DFT results

AlInO3 (R-3c, no. 167), at the lattice parameters of LaAlO3 by HSE06@PBE -> calculated smallest direct gap 2.853 eV
Nb3Ta2ZrN6 (C2/m, no. 12) by DFT (PBEsol) -> density of states within about 0.4 eV of the Fermi level 0.406 states/eV per atom
ScAl2N3 (P3m1), +2% biaxial strain in the (0001) plane by AM05 -> calculated smallest direct gap 2.960 eV
AlGaO3 (Pm-3m, no. 221) by DFT (LDA) (remark: doubtful: it includes the strain energy of another functional's geometry) -> formation energy -1.85 eV/atom
SrAl2ZrO6 (P4/mmm), at 2 GPa by DFT (PBE) -> hole mass (harmonic mean over directions) 0.763 m_e
AlPO4 (aluminum phosphate) (I-4, no. 82), (001) plane strained biaxially by -1.5% by DFT (r2SCAN) (remark: doubtful) -> hole mass (harmonic mean over directions) 5.284 m_e
delafossite copper indium oxide, (10-10) plane strained biaxially by -0.8% by DFT (PBE) -> energy relative to the unstrained cell 1.534 meV/atom, mean in-plane stress, positive in tension -2.007 GPa
HfGeO4 (hafnium germanate) (P-4m2, no. 115), 3 GPa by vdW-DF-C09 -> calculated smallest direct gap 0.946 eV
SiO2 (silica) (C2/c, no. 15), uniaxially strained by -4.5% along [010], zero transverse strain by DFT (PBEsol) -> energy relative to the unstrained cell 7.701 meV/atom, uniaxial stress, positive in tension -3.225 GPa
cubic PrO2, 4 GPa by PBEsol+U -> density of states within about 0.2 eV of the Fermi level 1.244 states/eV per atom, mean Fermi velocity 1.178 10⁵ m/s, spin polarisation near the Fermi level 100 %, largest spin moment on one atom 1.350 μB; vs measured: PrO2 (Fm-3m) at ambient pressure: ordered moment = 0.6 μB (for Pr, low temperature, approximate value)
InGaAl2O6 (R3) by DFT (r2SCAN) -> calculated band gap 3.54 eV
Ni2PdPtGe4 (Pm, no. 6) by rSCAN -> density of states within about 0.2 eV of the Fermi level 0.260 states/eV per atom
ordered Hg0.5Zn0.5Se (P3m1, no. 156) by DFT (PBEsol) -> bulk modulus 56 GPa
ordered AlAs0.5Sb0.5 (P3m1, no. 156), under uniaxial strain of +2% in the [0001] direction by PBE+D3(BJ) -> mean electron effective mass 0.10 m_e
TiW2HfSi4 (Pmm2, no. 25), 10 GPa by MACE-MPA-0 (machine-learned potential) -> volume 14.6 Å³/atom
ordered W0.25Mo0.75S2 (Imm2, no. 44) by PET-OMat-S+D3(BJ) (machine-learned potential) -> formation energy -1.00 eV/atom
B2 AlPt by DFT (PBEsol) -> bulk modulus 200 GPa
Ni3RuGeSi3 (Pm, no. 6) by DFT (PBEsol) -> formation energy -0.55 eV/atom
Al2GaN2As (P2_1, no. 4) by DFT (PBE) -> mean electron effective mass 0.18 m_e
HfSc2CaO6 (P4/mmm, no. 123) by SevenNet-0 (machine-learned potential) -> formation energy -2.82 eV/atom
Na2CrOF4 (Cmcm) by DFT (r2SCAN) -> net magnetic moment 0.25 μB/atom
Li2CuNbO4 (P-6m2) by MACE-MPA-0 (machine-learned potential) -> elastic constant C11 131.4 GPa, elastic constant C12 194.1 GPa, elastic constant C13 37.74 GPa, elastic constant C33 49.89 GPa, elastic constant C44 27.78 GPa
LiAlSe2 (lithium aluminum selenide) (Pna2_1, no. 33) by WC (remark: doubtful: it includes the strain energy of another functional's geometry) -> formation energy -1.07 eV/atom
TaVS5 (I4mm), at 2 GPa by optB88-vdW -> density of states within about 0.2 eV of the Fermi level 0.585 states/eV per atom
BiSbSeTe2, sheet by DFT (PBE) -> calculated smallest direct gap 1.045 eV
B1 gallium nitride by GFN1-xTB (tight binding) -> energy relative to the wurtzite structure 382.4 meV/atom
LiNb2O5 (Cmmm), +1.5% uniaxial strain along [010] by DFT (PBEsol) -> density of states within about 0.2 eV of the Fermi level 0.213 states/eV per atom, energy relative to the unstrained cell 2.225 meV/atom, uniaxial stress, positive in tension 3.837 GPa
SnVS4 (P3m1, no. 156), (0001) plane strained biaxially by -2.25% by LDA+U -> net magnetic moment 0.17 μB/atom
Pd2Au3Cu2Si3 (P2/m) by DFT (PBEsol) -> volume 15.2 Å³/atom
AlB2As3 (P3m1, no. 156) by PBE+D3(BJ) -> density 4.695 g/cm³, mean distance to the nearest neighbour 2.154 Å, lattice constant a 3.351 Å, lattice constant c 19.88 Å, mean distance from the As site to its 3 nearest neighbours 2.172 Å
ordered WSe1.75Te0.25 (P3m1, no. 156), (0001) plane strained biaxially by -3% by PBE+D3(BJ) -> hole mass (harmonic mean over directions) 0.818 m_e, energy relative to the unstrained cell 27.84 meV/atom, mean in-plane stress, positive in tension -7.624 GPa
Sb5AlP6 (Pm, no. 6) by PET-OMat-S (machine-learned potential) -> shear modulus (Hill average) 19.30 GPa, Young's modulus (Hill average) 47.40 GPa